Calculated properties

We ran r²SCAN on Sc6Co2In (space group Immm) and found that its Curie temperature is 61 K and its magnon bandwidth is 288 meV. We ran r²SCAN + SOC on MgGa2Se2S2 (space group R-3m) and found that its undoped Seebeck coefficient (900 K) is -869 μV/K. We ran r²SCAN + SOC on Co2CrAl (space group P4/mmm) and found that its orbital moments (spins along c, Co) is 0.026 μB, its orbital moments (spins along c, Cr) is 0.003 μB, its orbital moments (spins along a, Co) is 0.023 μB and its orbital moments (spins along a, Cr) is -0.001 μB. We ran r²SCAN on SrAg2AuIn (space group Imm2) and found that its field gradient Vzz (Au) is -19.5 ×10²¹ V/m² and its field gradient's asymmetry (Au) is 0.45. When IrCl6F2 (space group P21/c) is calculated with r²SCAN+rVV10, the field gradient Vzz (Ir) is -24.2 ×10²¹ V/m², the field gradient's asymmetry (Ir) is 0.62, the quadrupole coupling size (Ir) is 478 MHz and the highest NQR line (Ir) is 254 MHz. When MoOF2 (space group I4/m) is calculated with HSE06, the calculated least direct gap is 1.82 eV. When HfCo5 (space group Cmmm) is calculated with r²SCAN + SOC, the orbital moments (spins along a, Hf) is -0.025 μB and the orbital moments (spins along c, Hf) is -0.026 μB. We ran r²SCAN on Cr3Rh4Ge (space group I4/mmm) and found that its energy above hull is 7 meV/atom. We ran HSE06 + SOC on hole-type charge carriers in Ba3TiSn2O9 (space group P-3m1) and found that its highest power factor over relaxation time (300 K) is 33 ×10¹⁰ W/(m K² s), its highest power factor over relaxation time (600 K) is 55 ×10¹⁰ W/(m K² s) and its highest power factor over relaxation time (900 K) is 68 ×10¹⁰ W/(m K² s). When Ba3Pt2Sb4 (space group C2/m) is calculated with r²SCAN+rVV10, the field gradient Vzz (Pt) is -14.2 ×10²¹ V/m² and the field gradient's asymmetry (Pt) is 0.81. When Cs4U3S10 (space group Cmcm) is calculated with r²SCAN+rVV10, the band centre from the valence band top (filled shells, S 3p) is -1.84 eV. We ran r²SCAN on WRuIr2 (space group Cmcm) and found that its field gradient Vzz (Ir) is -8.25 ×10²¹ V/m², its field gradient's asymmetry (Ir) is 0.32, its quadrupole coupling size (Ir) is 163 MHz and its highest NQR line (Ir) is 82.8 MHz. We ran r²SCAN + SOC on Mn2Ni5Al (space group Fmmm) and found that its magnetic anisotropy constant is 0.16 MJ/m³ and its magnetic anisotropy energy is 0.031 meV per magnetic atom. When a Sc interstitial (Sc_i) in YSc2N3 (space group P-3m1) (in the growth limit that most favours this defect) is calculated with r²SCAN with HSE06 band edges (remark: further charges may be stable), the formation energy with Fermi level at valence band top (charge +3) is 1.84 eV and the formation energy with Fermi level at valence band top (charge +2) is 2.75 eV. When a C interstitial defect (C_i) in a-O0.6667Ti0.3333 (⟨…⟩ over sites) is calculated with r²SCAN (remark: the same calculation in HSE06 failed its lab check; a learned potential made the glass), the transition level above valence band (0/-2) is 2.94 eV and the transition level above valence band (+2/-1) is 2.82 eV. We ran r²SCAN with HSE06 band edges on a H interstitial defect (H_i) in Ba2VN3 (space group Cmce) (in the growth limit that most favours this defect) and found that its formation energy with Fermi level in mid gap is 0.39 eV.